Computed values

Formula, Symmetry, System, Method, Remark, "Near-Fermi-level density of states (DOS, window half-width ≈ 0.4 eV) [states/eV per atom]"
monoclinic Pd3AgZn, "C2/m, monoclinic", "neutral antisite Ag on the Zn sublattice, periodic cell with 30 atoms", DFT (r2SCAN), -, 0.446
Co2Al5, P63/mmc, "Rh substituting for Co (6-fold site), 1 in 8", DFT (PBEsol), "doubtful: the average over energy may be far from the value at the Fermi level itself, and can even change the other way", 0.272
tetragonal SrMg4La5, "P4/mmm, tetragonal", "Ca substituting for La (8-fold site), 1 out of 20", HSE12s, -, 0.978
tetragonal Ti4N5, "I4/m, tetragonal", "W substituting for Ti, 1 out of 16", DFT (PBEsol), -, 0.255
BaMgAu2Ga, I-4m2, "neutral Mg-on-Au antisite, 25-atom cell", DFT (PBEsol), -, 0.554
tetragonal Pt3Ni4Al7, "P4/mmm, tetragonal", "Ga substituting for Al (site 4 of 4), 3.57% Ga doping", N12, -, 0.385
orthorhombic CaPtPb2O6, "Cmmm, orthorhombic", "neutral vacancy on the Pb sublattice, periodic cell with 30 atoms", hybrid DFT (HSE06), -, 0.267
tetragonal Ba2NiO4, "I4/mmm, tetragonal", -, DFT (r2SCAN), -, 0.927
tetragonal Ta5GaSi2, "I4/mcm, tetragonal", "neutral vacancy on the Ga sublattice, periodic cell with 32 atoms", SCAN+rVV10, -, 0.411
tetragonal Sc2HfIn3, "P4/mmm, tetragonal", "neutral antisite Hf on the In sublattice (next to 4 Hf, 4 In and 4 Sc), periodic cell with 24 atoms", DFT (PBEsol), -, 0.880
vanadium aluminum carbide MAX phase, "P6_3/mmc, hexagonal", "Ag substituting for Al, 1 out of 8", DFT (r2SCAN), -, 0.572
orthorhombic FeAl6, "Cmcm, orthorhombic", "Hf substituting for Al (site 2 of 3), 1 out of 24", DFT (PBEsol), -, 0.364
orthorhombic Ta3NbP4, "Pmm2, orthorhombic", -, hybrid DFT (HSE06), -, 0.118
hexagonal Hf2Cr3Si, "P6_3/mmc, hexagonal", -, hybrid DFT (HSE06), -, 0.657
trigonal Y6CoSn2, "P31m, trigonal", "Al substituting for Sn, 1 out of 6", DFT (r2SCAN), -, 1.057
Ta8CuN9, R3m, far pair, vdW-DF-C09, -, 0.272